We ran LDA on a (100)-oriented monoclinic CoNiGeSi surface (P21) (13.5 Å thick layer) and found that its electron work function is 4.76 eV.
Experimentally, TiSi2 (Fddd) has a work function of 3.95 eV. When a (001)-oriented C54-titanium disilicide surface (8.6 Å thick layer) is calculated with RPBE, the electron work function is 3.55 eV.
We ran PBE on a (11-20)-oriented trigonal NbMo2CN2 surface (P3m1) (5.8 Å thick layer) and found that its electron work function is 4.24 eV.
Experimentally, the (001) surface of Au (Fm-3m) has a work function of 5.47 eV (fcc, single crystal, (001) face). We ran PBE on a (001)-oriented fcc gold surface (6.1 Å thick layer) and found that its electron work function is 5.25 eV.
We ran r²SCAN on a (100)-oriented tetragonal NiPb3P4 surface (I-42m) (5.9 Å thick layer) and found that its electron work function is 4.32 eV.
We ran PBE on a (11-20)-oriented trigonal ordered Ge2.5Si0.5C surface (P3m1) (5.4 Å thick layer) and found that its electron work function is 4.63 eV.
When a neutral selenium-site vacancy (next to 2 Bi and 4 Sb) in a sheet of Bi3Sb3Se4Te5 (simulation box of 30 atoms) is calculated with PBE (remark: doubtful), the electron work function is 4.28 eV.
We ran LDA on a (001)-oriented monoclinic RuCoAl2 surface (P21) (4.7 Å thick layer) and found that its electron work function is 4.52 eV.